According to DFT-PBE, Sn3Ir2Te3 in #148 has a theoretical density of 8.73 g/cm³, an E_compound − E_competing phases of 34 meV per atom, a cohesive energy E_c of 4.29 eV atom⁻¹ and a density of states at the Fermi energy of 0.00 per eV per atom. At the DFT-r2SCAN level, NaLaZn2Sn2 in P63/mmc (no spin) shows a calculated band gap of 0.0 eV. At the r²SCAN+rVV10 level, KMn2SbO in #107 shows a ΔH_f of -0.8 eV atom⁻¹. At the DFT-r2SCAN level, ScW2O6 in #136 shows a ΔH_f of -2.6 eV atom⁻¹. At the DFT-r2SCAN level, ScRuPtAl in #216 shows a calculated band gap of 0.0 eV. According to DFT-r2SCAN, Ba3Fe2O6 in Cm has a ΔH_f of -2.4 eV atom⁻¹. At the PBE0 level, CoScF6 in #148 shows a ΔH_f of -3.2 eV atom⁻¹. According to DFT-r2SCAN, MoCoGa8 in #221 has an atomic volume of 18 Å^3/atom. According to DFT-r2SCAN, AlF3 in #191 has a modulus of rigidity of 73.9 GPa and a Young's modulus of 181 GPa. According to r²SCAN+U, FeNb2O6 in #1 has a ΔH_f of -2.6 eV atom⁻¹. At the r²SCAN+rVV10 level, KCuCl2 in #12 shows an atomic volume of 27 Å^3/atom. At the r²SCAN+U level, Rb2NaCeF6 in #225 (remark: the magnetic order is undecided) shows a magnetization M of 0.1 μB per atom.